Calculated properties

* Y2Au5F21 (P2/c), (010) surface plane, 2 F termination above 2 F, Au, 2 F, Au2F4 and 2 F: r2SCAN meta-GGA γ_surf 0.28 J/m2
* Sr3Se2S (Immm), (001) surface plane, half a layer of SrS termination above Sr: r2SCAN+rVV10 γ_surf 0.83 J/m2
* Sr4AlNbO8 (P2_1/c), (100) surface plane, Sr termination above O: r2SCAN meta-GGA γ_surf 0.89 J/m2
* Zr3TiN (C2/m), (11-1) surface plane, Zr termination above Zr2Ti: r2SCAN meta-GGA γ_surf 1.61 J/m2
* Sr3Mg2Cu2As4 (P-3m1), (10-12) surface plane, half a layer of Sr termination above Cu: r2SCAN meta-GGA γ_surf 0.72 J/m2
* Co23B6 (Fm-3m), (100) surface, ending in half a plane of Co over B: r2SCAN meta-GGA γ_surf 2.71 J/m2
* Mn3CrS6 (R-3), (10-10) surface plane, Mn3CrS6 termination above Mn3CrS6: r2SCAN meta-GGA γ_surf 0.69 J/m2
* K3Mn2O8 (R-3m), (01-12) surface plane, O termination above K: r2SCAN meta-GGA γ_surf 0.28 J/m2
* NaTl-type LiZn (Fd-3m), (111) surface, ending in Li over Zn: r2SCAN meta-GGA γ_surf 0.74 J/m2
* Sc2GeTe4 (C2/m), (40-1) surface plane, half a layer of Ge termination above Te: r2SCAN+rVV10 γ_surf 0.37 J/m2
* BaH2TeO2F4 (Pmn21), (110) surface, ending in half a plane of H2F2 over F: r2SCAN meta-GGA γ_surf 0.36 J/m2
* CoSn(BO3)2 (R-3), (01-12) surface plane, half a layer of B2O2 termination above 2 O: r2SCAN+U γ_surf 1.04 J/m2